Formula; System; Method; Remark; Result
antiparallel bilayer HfSe2 halfway between the AbC AcB and AbC BaC stackings; out-of-plane pressure of 4 GPa, stacking labeled bottom to top, anions in uppercase; rev-vdW-DF2; "not checked against measurements; sensitive to the choice of valence shells"; "energy (enthalpy) measured from the AbC AcB registry 37.09 meV per unit cell; spacing of the atomic planes bounding the van der Waals gap 2.824 Å"
antiparallel bilayer of SnS2 with its upper layer shifted 1/6 of the cell's long diagonal from AbC CbA stacking; under a vertical pressure of 8 GPa, sites lettered from the bottom, anions in capitals, AbC AcB is at 1/3; r2SCAN+rVV10; not checked against measurements; "energy (enthalpy) measured from the AbC AcB registry 269.04 meV per unit cell; spacing of the atomic planes bounding the van der Waals gap 2.775 Å; electrostatic potential of the top vacuum region relative to the bottom one 28.4 mV"
an antiparallel bilayer of PtSe2 midway between AbC AcB and AbC BaC stacking; under a vertical pressure of 1 GPa, sites lettered from the bottom, anions in capitals; r2SCAN+rVV10; not checked against measurements; "energy (enthalpy) measured from the AbC AcB registry 35.30 meV per unit cell; spacing of the atomic planes bounding the van der Waals gap 2.964 Å"
antiparallel bilayer PtS2 with eclipsed interfacial anions (AbC CbA stacking); out-of-plane pressure of 1 GPa, stacking labeled bottom to top, anions in uppercase; rev-vdW-DF2; "not checked against measurements; sensitive to the choice of valence shells"; "energy (enthalpy) measured from the AbC AcB registry 164.40 meV per unit cell; spacing of the atomic planes bounding the van der Waals gap 3.487 Å"
an antiparallel bilayer of HfS2 in AbC CbA stacking; under a vertical pressure of 8 GPa, sites lettered from the bottom, anions in capitals; rev-vdW-DF2; "not checked against measurements; sensitive to the choice of valence shells"; "energy (enthalpy) measured from the AbC AcB registry 302.92 meV per unit cell; spacing of the atomic planes bounding the van der Waals gap 2.921 Å"